Calculations on C trapped at a vacancy in silver (Fm-3m) (C coordinated by 6 Ag) with r2SCAN (remark: rough, from a coarse k-mesh) yield a relaxation volume of 2.3 Å^3.

Calculations on Cl at the asymmetric 82° grain boundary (-1 3 -2)/(-1 0 1) in C54 TiSi2 (lowest arrangement found, 4.97 solute atoms per nm², with a the shortest axis and c the longest) with PBEsol (remark: not checked against measurements; the solute changed the boundary's structure; counted from an added atom in the bulk, though it's lower there on a host's site; a lower structure may exist) yield a segregation energy from an interstitial site in bulk TiSi2 (negative if bound) (mean per solute atom) of -3.48 eV.

Calculations on an O_i-Si_Hf pair in ferroelectric orthorhombic hafnium oxide (charge -1, spin 1/2, about C1 symmetry, nucleus: O with 1 O at 1.98 Å and 3 Hf at 2.03 to 2.19 Å, 1.98 Å from the atom with the most spin) with HSE06 (remark: this charge is never the stable one; the electron may be partly the host's own) yield a ¹⁷O principal hyperfine coupling constant (smallest in magnitude) of 11.9 MHz, an intermediate-magnitude principal value of the ¹⁷O hyperfine tensor of 12.5 MHz, a ¹⁷O principal hyperfine coupling constant (largest in magnitude) of -219 MHz and a core spin-polarisation contribution to A_iso(¹⁷O) of 66.2 MHz.

With PBEsol, we obtain for the band of the O-H stretch of OH bonded to Hf (the 3rd highest in wavenumber of 3 such; one mode per cell) at the reacting site before the step Hf-O-H* + Zr(NMe2)4 → Hf-O-Zr(NMe2)3* + HNMe2 (earlier: HfCl4 binds at O-H and loses Cl as HCl, then H2O replaces the grafted group's Cl with OH, releasing HCl (three times)) on Q³ α-cristobalite SiO2(101) surface (4.9 SiOH nm⁻²) (1.6 nm² supercell) (remark: such values missed their lab check in r2SCAN+rVV10) a harm. freq. of 3709 cm⁻¹.

Calculations on gaseous Co(tBu-dad)2⁻ (triplet, anion of: bis(1,4-di-tert-butyl-1,4-diazabutadiene)cobalt) with ωB97X-D3(BJ) yield a Co partial atomic charge (Hirshfeld) of 0.32 e, a least positive Hirshfeld charge on one 1,4-di-tert-butyl-1,4-diazabutadiene ligand of -0.93 e, a most positive Hirshfeld charge on one 1,4-di-tert-butyl-1,4-diazabutadiene ligand of -0.39 e, an integrated spin density on the Co atom (Hirshfeld partitioning) of 2.51, a lowest Hirshfeld spin population on one 1,4-di-tert-butyl-1,4-diazabutadiene ligand of -0.76 and a highest Hirshfeld spin population on one 1,4-di-tert-butyl-1,4-diazabutadiene ligand of 0.25.

Calculations on gaseous Cr(CO)4(PF3) (name: tetracarbonyl(trifluorophosphine)chromium) with ωB97M-V//ωB97X-D3(BJ) yield an energy change on structural relaxation of the anion after vertical electron attachment of -0.33 eV.

With rev-vdW-DF2, we obtain for an ordered monolayer of the alcohol C4H10O (R-OH → RO* + H*, R = butyl, H* on a surface anion) on clean MgO(100) surface (surface density 3.25 molecules per nm², 2 in each cell) (remark: protons moved, so the layer isn't quite the equation's product) a number of gauche defects in the chains of 0 per cell, an average number of bonds to the surface of 1 per molecule and an average O–Mg bond length (molecule–surface) of 2.08 Å.

With rev-vdW-DF2, we obtain for HI(ads) on θ-CuAl2(001) (Al-term., 6.8 I/nm² preadsorbed) (1.46 nm² surface supercell) (remark: this method missed its lab check on clean surfaces) an E_ads (negative if bound) of -0.25 eV.

Calculations on the removal of one surface atom as SiH3(g) on initially clean, unterminated 4H-SiC(11-20) after adsorbing 22.4 nm⁻² of H (surface unit cell of 1.07 nm²) with r²SCAN+rVV10 (remark: not checked against measurements; a rebuilt layer, which a real surface needn't reach; an upper bound) yield an energy required for removal at the least strongly held site found, any ligands being taken from the surface of 3.41 eV.

With B3LYP-D4/C-PCM, we obtain for InF2(H2O)-NHIn(OH)2(H2O) (InN cluster model) + HF + H3O⁺ at TS1 of aqueous In-N bond cleavage (3 further explicit waters, etchant at 1 mol/L, its parts already together, a path on which the metal first binds the new group; at this point: In-F forms) an indium–nitrogen separation along the bond to the leaving group of 2.150 Å, an imag. freq. (abs. value) of 111 cm⁻¹, a forming In–F bond distance of 2.854 Å and a ∠(forming bond, bond to LG) of 91 deg.

With harmonic transition-state theory on RPBE//rev-vdW-DF2, we obtain for the reaction Ni(EtCp)2* → Ni(cyclo[C(CHCH3)CHCHCHCH])(EtCp)* + H* on Al-terminated NiAl(100) (remark: a bond is so stretched that an adsorbate may be little more than its pieces) a log10 of the reverse rate constant in s⁻¹ at 300 °C, per site at unit coverages of -14.9.

Calculations on the Co_Zn defect in zinc oxide (net magnetization 4 μB (q = +1), 3 μB (q = 0)) with HSE06 (remark: from an extrapolated curve; such barriers missed their lab check, and real ones can be far lower) yield a classical barrier for hole capture at charge state 0 (configuration-coordinate diagram) of 0.01 eV.

Calculations on Mo on Al's site near the interface of amorphous Al2O3 on monolayer MoS2 (2.3 Å into the amorphous Al2O3 from interface 1, at a site bonded to 4 O, Fermi level at the VBM of monolayer MoS2, against bcc Mo and fcc Al) with HSE06+D3(BJ) (remark: one site in one model; includes a wider rearrangement of the stack; not converged with the cell's size; a broken-symmetry spin state; its depth differs with its charge; a hybrid's energy for a metal is a doubtful reference; not checked against measurements) yield a ΔHf (q = -1) of 8.65 eV.

Calculations on the dissociation step *RuCl(CO) → *RuCl + *CO on the (110) facet of RuAl terminated by both Al and Ru with harmonic transition-state theory on RPBE//rev-vdW-DF2 (remark: the barrier may be too low, as DFT didn't follow the whole path; an earlier saddle may be higher) yield a log10(kf/s⁻¹) at 200 °C of 11.1, a log10(kf/s⁻¹) at 300 °C of 11.5, a log10(kf/s⁻¹) at 400 °C of 11.8 and a log10 of the reverse rate constant in s⁻¹ at 300 °C, per site at unit coverages of 5.0.

With RPBE//rev-vdW-DF2, we obtain for atomic Cl on Si-terminated tetragonal MoSi2(112) with 2.4 (CH3)3CN per nm² preadsorbed (1.65 nm² surface supercell) (remark: the same calculation in rev-vdW-DF2 missed its lab check on clean surfaces; the clean surface's cell may differ in width) a coverage-induced change in adsorption energy from the clean surface (positive if weaker) of 0.30 eV.

Calculations on an O atom (bonded to 4 Zn; 3.33 Å from the defect) at an O vacancy (charge +2; the missing O was bonded to 1 In, 1 Ga and 2 Zn; nearest metals Ga at 2.2 Å, Zn at 2.2 Å, Zn at 2.3 Å, In at 2.5 Å and Zn at 2.9 Å) in a-In–Ga–Zn–O with cation ratio In:Ga:Zn = 1:3:6 with HSE06 on r²SCAN geometries (remark: such values missed their lab check; a learned potential made the glass) yield a C_Q(¹⁷O) of -2.95 MHz.

With PBEsol, we obtain for the band of the bend of CH bonded to two C and Ru (mixed with the bend of CH bonded to two C; the 3rd highest in wavenumber of 6 such; 2 modes per cell) at the reacting site before the step C5H5* + H* → CpH (earlier: CpH dissociates at a bond to H) on uncovered (0001) face of ruthenium (1.0 nm² supercell) (remark: such values missed their lab check in r2SCAN+rVV10) an intensity-weighted average harmonic wavenumber of 1016 cm⁻¹.

With r²SCAN molecular dynamics, we obtain for the recoil ejection of O from the surface of bare rutile SnO2(110) (θ = 50° from the outward normal, φ random over open azimuths, highest atom O with 2 O-Sn surface bonds, 1.29 nm² cell, T = 0 K) (remark: not checked against measurements; not converged with the k-mesh; a weaker kick sends it skimming sideways, and might free it in the end) a recoil energy at the ejection threshold of 7.18 eV and a threshold recoil energy divided by the unrelaxed removal energy of 1.30.

Calculations on a Ga atom (neighbours O at 1.89, 1.96, 2.00 and 2.01 Å; H at 1.63 Å; nearest metal Ga at 2.96 Å; 1.63 Å from the defect) at interstitial H (charge -1; as H on metal; nearest metals Ga at 1.6 Å, Ga at 1.8 Å, Ga at 2.9 Å, Ga at 3.1 Å and In at 3.2 Å) in amorphous oxide of In and Ga in the atomic ratio 1:2 with HSE06 ΔSCF on r²SCAN geometries (remark: not checked against measurements; a learned potential made the glass; usually not the lowest form at this charge; includes a lasting rearrangement of the glass; without the cell's charged background, about 0.2 eV higher per unit of positive charge) yield a Ga 2p binding energy relative to the average for gallium in the defect-free film of -0.21 eV.

Calculations on a Ga atom (with a share of the trapped electrons; neighbours O at 1.88, 1.89 and 1.97 Å; nearest metal Zn at 2.38 Å; 4.63 Å from the defect) at an O vacancy holding one H (charge -1; as H on metal; the missing O was bonded to 1 Ga and 3 Zn; nearest metals Ga at 1.7 Å, Zn at 1.8 Å, Zn at 2.3 Å, Zn at 2.6 Å and Zn at 3.1 Å) in amorphous oxide of Ga and Zn in the atomic ratio 1:5 with r2SCAN (remark: such values missed their lab check; a learned potential made the glass; it may ionize in a larger cell; metals trap two of the electrons, and in HSE06 such forms are almost never as stable as charge +1) yield a gallium-71 quadrupolar coupling C_Q of -24.6 MHz and a quadrupolar asymmetry parameter ηQ of 0.88.

Calculations on the Cr_B defect in zinc-blende boron nitride (charge -2, spin 5/2, about Td symmetry, nucleus: N with 4 B at 1.55 to 1.59 Å, 3.0 Å from the atom with the most spin, mean of 12 alike) with r²SCAN on HSE06 geometries yield a quadrupolar coupling constant CQ for nitrogen-14 of -0.17 MHz and an integrated spin magnetization in the atom's Voronoi volume of 0.014 electrons.

With DD-PBE0 on HSE06 geometries, we obtain for a Zn_Ga-Fe_Ga pair in beta-gallium oxide (C2/m) (charge 0, spin 2, on the Ga site with 4 O at a mean 1.84 Å and the Ga site with 6 O at a mean 2.00 Å, about C1 symmetry, nucleus: O with 3 Ga at 1.86 to 2.06 Å and 1 Fe at 2.13 Å, 2.13 Å from the atom with the most spin) an a_iso(¹⁷O) of -10.7 MHz, an anisotropic part b of the ¹⁷O hyperfine interaction (A∥ = a_iso + 2b) of -2.98 MHz, a ¹⁷O quadrupolar coupling constant CQ of -2.19 MHz and an integrated spin magnetization in the atom's Voronoi volume of 0.059 electrons.

With DD-r²SCAN, we obtain for a N_i-Al_Ga pair in gallium nitride (lowest-energy configuration for each charge state) (remark: not checked against measurements) a charge-state transition level (0/1−) referenced to the VBM of 2.67 eV, a linear pressure coefficient of ε(0/-1) − E_VBM of 3 meV/GPa and a pressure derivative of the (0/-1) level depth below the conduction-band minimum of 35 meV/GPa.

With DD-PBE0 on HSE06 geometries, we obtain for Al on Ge's site next to Si on Ge's site in α-quartz GeO2 (P3121) (charge 0, spin 1/2, about C1 symmetry, nucleus: Ge with 4 O at 1.73 to 1.75 Å, 3.72 Å from the atom with the most spin) (remark: HSE06, which gave the structure, may spread the hole too far; the isotropic part lacks core polarization) an a_iso(⁷³Ge) of 0.62 MHz and a uniaxial part (A∥ − A_iso)/2 of the Ge-73 hyperfine tensor of -0.05 MHz.

With HSE06, we obtain for Au on Si's site near the interface of pseudomorphic Si0.75Ge0.25 on Si(001) (d = 2.1 Å from interface 1 into Si0.75Ge0.25, NN: 4 Si) (remark: one site in one model) a defect level (0/-1) above EV of silicon of 0.62 eV and a (0/-1) charge transition level below the CBM of Si of 0.51 eV.

With PBEsol, we obtain for the band of the twist of CH2 bonded to two C (mixed with the rock of CH3 bonded to C; one mode per cell) at the reacting site after the step O-H* + Ru(EtCp)2 → O-Ru(EtCp)* + EtCpH on hydroxylated (0001) surface of α-Al2O3 at a bridging OH coverage of 15.3 nm⁻² (1.4 nm² supercell) (remark: not checked against measurements; the product may have lower forms) an IR band intensity per simulation cell (electric field along the surface normal) of 0.4 km/mol.

With HISS, we obtain for C on O's site with added H near the interface of amorphous SiO2 on β-Ga2O3(-201) (3.2 Å inside β-phase Ga2O3 from interface #1) (remark: one site in one model; includes a wider rearrangement of the stack; an unsure charge correction; the passivant doesn't stay bonded at the defect; its depth differs with its charge; not checked against measurements) a passivation reaction energy (negative if exothermic) exchanging atoms with H2 molecules (Fermi level at mid-gap of β-Ga2O3) of -3.53 eV.

Calculations on BeSe (F-43m) (in tension along [100], other stresses relaxed) with r2SCAN (remark: not checked against measurements; in r2SCAN an instability sets in before the peak) yield an ε_eng at peak tensile stress of 50 %.

With ωB97M-V/SMD//B3LYP-D4, we obtain for the aqueous cleavage of the Si-O bond of SiF3-OSiH3 (a cluster model of SiO2) by HF2⁻ (4 further explicit waters, etchant at 1 mol/L, associative path) (remark: this method missed its lab check) an electronic energy of the post-reaction complex with respect to the separated reactants of -117.7 kJ mol⁻¹.

Calculations on a Ga atom (bonded to 5 O; 3.37 Å from the defect) at interstitial H (charge -1; as a hydroxyl; nearest metals Ga at 2.4 Å, Ga at 2.6 Å, Ga at 2.7 Å, Zn at 3.0 Å and Ga at 3.2 Å) in amorphous oxide of Ga and Zn in the atomic ratio 5:1 with r2SCAN (remark: not checked against measurements; a learned potential made the glass; metals trap two of the electrons; without the cell's charged background, about 0.2 eV higher per unit of positive charge; with the core hole its sign may differ) yield an initial-state chemical shift of the Ga 1s binding energy from its mean in the defect-free film of -0.45 eV and an initial-state Ga 1s core-level binding energy shift relative to the same atom in the defect-free structure of -0.09 eV.

Calculations on H at an interstitial site in amorphous In-Ti oxide (In:Ti = 5:1 at. ratio) (Fermi level at the conduction band edge, relative to ½H2) with HSE06 (remark: a learned potential made the glass; not checked against measurements; single trapped electrons weren't searched, and may be lower in hybrids; some of its traps are shallow in r2SCAN, and may ionise in a larger cell) yield a formation energy spread (1σ) over sites at charge -1 of 0.39 eV.

With ωB97M-V/SMD//B3LYP-D4, we obtain for the breaking of the Si-Ge bond in a cluster model of SiGe, Si(GeH3)(OH)2-GeH3, on reaction with OH⁻ in the aqueous phase (no extra explicit H2O, [etchant] = 1 M, associative mechanism) (remark: this method missed its lab check; with so few waters the separated reactants lie too high, so the etchant seems too reactive) an electronic complexation energy (reactant complex minus separated reactants) of -90.5 kJ mol⁻¹, a ΔEel(separated reactants → TS1, Si–O formation + H transfer) of -40.6 kJ mol⁻¹, an electronic energy of adduct IM1 with respect to the separated reactants of -95.8 kJ mol⁻¹, an electronic energy of TS2 (Si-Ge bond cleavage) relative to the separated reactants of -95.6 kJ mol⁻¹, an electronic energy of the second intermediate (bond cleaved, new group on the central atom) relative to the separated reactants of -129.2 kJ mol⁻¹ and a relative electronic energy of TS3 (H transfer, separated reactants set to zero) of -96.6 kJ mol⁻¹.